Q: What does RPBE on r2SCAN geometries give for Li_Mo in a-MoN (avg. over sites) (remark: not checked against measurements; a learned potential made the glass; other atoms move most in some hops; only 2 sites gave a value; sites were chosen for an easy hop of the host's atom)?
A: The jump barrier into an adjacent molybdenum vacancy is 0.46 eV.